Calculated properties

Ba3AlN3 [P2_1/c], temperature: 900, bands: hse06, carriers: holes, doping: 19 | strained cells' levels (r2SCAN, without spin-orbit coupling) | holes' deformation potential 1.8 eV
pilsenite (Bi4Te3) | optB86b-vdW | density 8.36 g/cm³ | energy above competing phases -10 meV/atom | states at Fermi level 0.02 per eV per atom [experimental value: density 8.45 g/cm³ (pilsenite)]
AlGe8Sb [Imm2] | r2SCAN+rVV10 | shear modulus 48 GPa | Young's modulus 116 GPa
Mo4OsSi3 [I4/mcm] | r2SCAN | density 9.72 g/cm³ | energy above competing phases 70 meV/atom | cohesive energy 5.89 eV/atom | states at Fermi level 0.86 per eV per atom
PdHg [P6_3/mmc] | r2SCAN | shear modulus 23 GPa | Young's modulus 64 GPa
Na4CoGa3O8 [R-3m] | the Bethe-Salpeter equation (on r2SCAN's bands) | binding energy of the lowest singlet exciton by the Bethe-Salpeter equation 2.568 eV | separation of the lowest singlet from the first that isn't dark 2119 meV | height of the lowest singlet exciton above the lowest triplet 714.8 meV
BaAu2SiS4 [C222_1] | r2SCANh | volume 24.4 Å³ per atom
TlBi3Te2I6 [P-1] | r2SCAN+rVV10 | bulk modulus 14 GPa
1T-HfS2 [P-3m1], bands: hse06, direction: fastest, kelvin: 300, field: 100, length: 50 | ensemble Monte Carlo (on r2SCAN's valleys corrected by HSE06) (remark: still rising where the simulation ends) | maximum drift velocity of electrons 1.05 10⁷ cm/s
Zn2SnP2Te [I-4m2] | r2SCAN+rVV10 | shear modulus 36 GPa | Young's modulus 91 GPa
pyrite-type MgTe2 | r2SCAN+rVV10 | density 5.31 g/cm³ | energy above competing phases -27 meV/atom | cohesive energy 2.97 eV/atom
C54 TiSi2 [Fddd] | r2SCAN, harmonic | lowest optical phonon at Γ (negative if imaginary) by r2SCAN 197 cm⁻¹ | highest phonon at Γ without the LO shift by r2SCAN 442 cm⁻¹ | lowest phonon among the waves that double the cell (negative if imaginary) by r2SCAN 125 cm⁻¹ | most imaginary phonon (negative, or 0 if there is none) by r2SCAN 0 cm⁻¹ | top of the phonon spectrum by r2SCAN 442 cm⁻¹ | mean phonon frequency by r2SCAN 281 cm⁻¹
BaCaZn2O4 [P2_1/c] | HSE06 | calculated band gap 3.77 eV
Ca2Pb [Pnma] | r2SCAN | net magnetic moment 0.00 μB per atom
Y5NbMo2O16 [P2/c] | PBEsol | density 5.52 g/cm³ | energy above competing phases 27 meV/atom
HfTaW3C2 [I4mm] | r2SCAN | density 16.12 g/cm³ | energy above competing phases 135 meV/atom | cohesive energy 8.03 eV/atom | states at Fermi level 0.52 per eV per atom